Computed values

When ordered Sn0.1Ge0.3Si0.6 (#44) (+0.75% shear strain between [001] and [010]) is calculated with GFN1-xTB (tight binding), the strain-induced change in total energy is 0.170 meV/atom and the stress in shear is 0.309 GPa.